HfOS (P4/nmm) / r²SCAN / crystal density: 9.30 g/cm3 / energy above the convex hull of competing phases: 56 meV/atom / cohesive energy (E_coh): 6.80 eV/atom
PbGe4O10 (Pnnm) / r2SCAN+rVV10 / crystal density: 7.27 g/cm3 / energy above the convex hull of competing phases: 29 meV/atom / cohesive energy (E_coh): 4.89 eV/atom
CdMgSrP2 (P21/m) / r²SCAN / V/N: 23.5 Å³/atom
Mg2Ca7Te4Se5 (Imm2) / G0W0 from r2SCAN (with r2SCAN's spin-orbit coupling added) / calculated smallest direct gap from G0W0 with spin-orbit coupling: 3.15 eV / calculated E_g,dir − E_g (G0W0+SOC): 0.07 eV
Ag3LaCa (Cmcm), (010)-oriented surface / r²SCAN / WF: 2.90 eV
HfTh2Se6 (P-31m) / G0W0 with spin-orbit coupling / calculated bandgap energy: 2.59 eV
WMoO6 (P-6) / r2SCAN+rVV10 / rigidity modulus: 32 GPa / modulus of elasticity in tension: 78 GPa
Be2SiO4 (I-42d) / r²SCAN / hole self-trapping energy: 0.85 eV / self-trapped hole level depth: 2.26 eV
Al3ScCaO7 (Cc) / HSE06 / calculated E_g (direct): 6.16 eV / crystal density: 2.87 g/cm3 / energy above the convex hull of competing phases: 37 meV/atom
PbSr6GeO2 (Fm-3m), (110)-oriented surface / RPBE / adsorption energy of atomic nitrogen at the GGA-RPBE level: 0.04 eV
Na2ThBr4Cl2 (P42/mnm) / r2SCAN+rVV10 / formation energy: -2.03 eV/atom
ZnMgO2 (I41/amd), gap: G0W0, wavelength: 589, thickness: 500 / r2SCAN with independent particles and G0W0's gap / polarization-dependent absorption edge shift: 0.02 eV / absorption coefficient at 589 nm: 0.00 per μm / theoretical maximum solar cell efficiency for a film 500 nm thick: 0.0 % / ion-clamped dielectric constant within the independent-particle approximation (IPA): 3.38 / reciprocal dispersive power: 51.3